Computed values

When GaAlAsSb (R3m) (+2.25% shear strain between [0001] and [1-100]) is calculated with GGA-PBEsol, the energy relative to the unstrained cell is 1.170 meV/atom and the shear stress is 0.640 GPa.
When PbSnSeTe (P4/mmm) (+3.6% shear strain between [110] and [001]) is calculated with GGA-PBEsol, the energy relative to the unstrained cell is 1.909 meV/atom and the shear stress is 0.565 GPa.
We ran SevenNet-0 (machine-learned potential) on AlInO6Sc2 (R3, No. 146) ((0001)-plane biaxial strain: -2%) and found that its energy relative to the unstrained cell is 10.20 meV/atom and its mean in-plane stress, positive in tension is -7.265 GPa.
When O4SiSn (Cmmm, No. 65) (ε_biax = -3% in the (001) plane, all other strains zero) is calculated with GGA-PBEsol, the energy relative to the unstrained cell is 33.75 meV/atom and the mean in-plane stress, positive in tension is -19.03 GPa.
We ran PET-OMat-S (machine-learned potential) on As5Ga4In2Sb (P3m1, No. 156) (+1% uniaxial deformation along [11-20]) and found that its energy relative to the unstrained cell is 0.515 meV/atom and its uniaxial stress, positive in tension is 0.648 GPa.
We ran SevenNet-l3i5 (machine-learned potential) on CoPdGe2 (P21) (-3% biaxial strain in the (001) plane) and found that its energy relative to the unstrained cell is 5.885 meV/atom and its mean in-plane stress, positive in tension is -2.404 GPa.
When Ga3AlP4 (R3m) (+1.2% biaxial strain in the (0001) plane) is calculated with SevenNet-0 (machine-learned potential), the energy relative to the unstrained cell is 2.393 meV/atom and the mean in-plane stress, positive in tension is 1.522 GPa.
When ZrSnSe4 (P2/m) (-1.5% biaxial strain in the (100) plane) is calculated with PBE+D3(BJ), the energy relative to the unstrained cell is 3.747 meV/atom and the mean in-plane stress, positive in tension is -1.582 GPa.
When cubic BaO3Ti (Pm-3m, No. 221) ((001)-plane biaxial strain: +2.4%) is calculated with rigid-ion Morse (force field), the energy relative to the unstrained cell is 8.915 meV/atom and the mean in-plane stress, positive in tension is 4.492 GPa.
We ran r2SCAN+rVV10 on PtS4Sn (P2/m, No. 10) ((100)-plane biaxial strain: -2%) (remark: doubtful: it includes the strain energy of another functional's geometry) and found that its energy relative to the unstrained cell is 5.572 meV/atom.
We ran PBE+D3(BJ) on InGaS2 (P-6m2) (+2.25% biaxial strain in the (0001) plane, other dimensions held) and found that its energy relative to the unstrained cell is 7.578 meV/atom and its mean in-plane stress, positive in tension is 2.371 GPa.
We ran GGA-PBEsol on Ba3O9Ti2Zr (P4mm, No. 99) ((001)-plane biaxial strain: +2.25%) and found that its energy relative to the unstrained cell is 11.83 meV/atom and its mean in-plane stress, positive in tension is 6.681 GPa.
We ran r²SCAN on Al2PAs (R3m) (-2.4% biaxial strain in the (0001) plane) and found that its energy relative to the unstrained cell is 15.42 meV/atom and its mean in-plane stress, positive in tension is -4.826 GPa.
When AuInSeTe (R3m) (+1.6% uniaxial strain along [0001]) is calculated with MACE-MPA-0 (machine-learned potential), the energy relative to the unstrained cell is 0.653 meV/atom and the uniaxial stress, positive in tension is 0.393 GPa.
When a 2D form of Mo2STe3 (under an in-plane biaxial strain of +1.2%) is calculated with GGA-PBEsol, the energy relative to the unstrained cell is 3.335 meV/atom and the mean in-plane stress, positive in tension is 1.405 N/m.
We ran SevenNet-0 (machine-learned potential) on ScInN2 (R-3m) (-2.25% uniaxial strain along [0001], other dimensions held) and found that its energy relative to the unstrained cell is 5.747 meV/atom and its uniaxial stress, positive in tension is -6.781 GPa.